Simulation summary

Q: What does rev-vdW-DF2 give for Sn_5/h-BN monolayer (prior to any reaction with the substrate) (remark: the same calculation in r2SCAN+rVV10 missed its lab check)?
A: The flat-lying to heaped or upright conversion energy is -0.86 eV.

Q: What does r²SCAN+rVV10 give for the clean NiAl(110) surface with an adsorbed Pd_4 cluster (prior to any reaction with the substrate) (remark: this method missed its lab check; a larger cell may hold a lower, longer shape)?
A: The flat-lying to heaped or upright conversion energy is 1.72 eV.

Q: What does DFT-PBEsol give for an adsorbed Co 5-mer on clean rutile-type TiO2(110) (prior to any reaction with the substrate) (remark: the same calculation in r2SCAN+rVV10 missed its lab check; depends on the slab's thickness)?
A: The flat-lying to heaped or upright conversion energy is -1.12 eV.

Task: estimate the DFT-PBEsol result for a 4-atom Co cluster on bare monoclinic WO3(001) (unreacted with the surface) (remark: the same calculation in r2SCAN+rVV10 missed its lab check; an atom lies within the surface; the heaped form may be barely stable, or a saddle).
Answer: flat-lying to heaped or upright conversion energy 0.77 eV

Task: estimate the r²SCAN+rVV10 result for Pd_5 on O-terminated TiN(111), O filling every site of the next N layer (prior to any reaction with the substrate) (remark: this method missed its lab check; an idealized termination).
Answer: flat-lying to heaped or upright conversion energy -1.22 eV

Q: What does rev-vdW-DF2 give for Ir_n (n = 5) on a fluorinated α-Al2O3(0001) slab with 15.3 bridging F per nm² (prior to any reaction with the substrate) (remark: the same calculation in r2SCAN+rVV10 missed its lab check; the flat form isn't level)?
A: The flat-lying to heaped or upright conversion energy is 0.01 eV.

Task: estimate the rev-vdW-DF2 result for a 6-atom Nb cluster on bare Ge(100), with buckled dimers (p(2×2)) (unreacted with the surface) (remark: the same calculation in r2SCAN+rVV10 missed its lab check; an atom lies within the surface; may include a change of the surface itself; a larger cell may hold a lower, longer shape; rests on an intact structure that is metastable against reacting with the surface; the flat form isn't level).
Answer: flat-lying to heaped or upright conversion energy -1.08 eV

Q: What does r²SCAN+rVV10 give for 3-atom Re nucleus on a Rh(111) substrate (prior to any reaction with the substrate) (remark: this method missed its lab check; the slab's magnetism may be an artefact)?
A: The flat-lying to heaped or upright conversion energy is 2.04 eV.

Task: estimate the DFT-PBEsol result for Al_3/m-HfO2(-111) with 2.3 terminal OH/nm² and 2.3 bridging OH/nm² (prior to any reaction with the substrate) (remark: the same calculation in r2SCAN+rVV10 missed its lab check; rests on an intact structure that is metastable against reacting with the surface).
Answer: flat-lying to heaped or upright conversion energy 0.08 eV

Task: estimate the rev-vdW-DF2 result for a 6-atom Sn cluster on Si(100)-(2×1), with one H on each dimer atom (unreacted with the surface) (remark: the same calculation in r2SCAN+rVV10 missed its lab check).
Answer: flat-lying to heaped or upright conversion energy -1.71 eV

Task: estimate the DFT-PBEsol result for a 6-atom Mg cluster on bare β-Mo2N(001) (prior to any reaction with the substrate) (remark: the same calculation in r2SCAN+rVV10 missed its lab check; a larger cell may hold a lower, longer shape).
Answer: flat-lying to heaped or upright conversion energy 1.18 eV

Q: What does DFT-PBEsol give for Nb_6/α-cristobalite SiO2(101) with 4.9 single Si–OH groups per nm² (prior to any reaction with the substrate) (remark: the same calculation in r2SCAN+rVV10 missed its lab check; rests on an intact structure that is metastable against reacting with the surface; the flat form isn't level)?
A: The flat-lying to heaped or upright conversion energy is -2.62 eV.

Q: What does RPBE give for 5-atom Nb nucleus on a Pt(111) substrate (prior to any reaction with the substrate) (remark: the same calculation in r2SCAN+rVV10 missed its lab check)?
A: The flat-lying to heaped or upright conversion energy is 0.78 eV.

Task: estimate the DFT-PBEsol result for 5-atom Nb nucleus on a Ta(110) substrate (prior to any reaction with the substrate) (remark: the same calculation in r2SCAN+rVV10 missed its lab check).
Answer: flat-lying to heaped or upright conversion energy 0.78 eV

Task: estimate the r²SCAN+rVV10 result for a cluster of 3 Mg atoms on a single layer of 1T-PtSe2 (prior to any reaction with the substrate) (remark: this method missed its lab check; rests on an intact structure that is metastable against reacting with the surface).
Answer: flat-lying to heaped or upright conversion energy 0.12 eV

Q: What does r²SCAN+rVV10 give for the clean TiC(100) surface with an adsorbed Sn_5 cluster (prior to any reaction with the substrate) (remark: this method missed its lab check; a larger cell may hold a lower, longer shape)?
A: The flat-lying to heaped or upright conversion energy is 1.25 eV.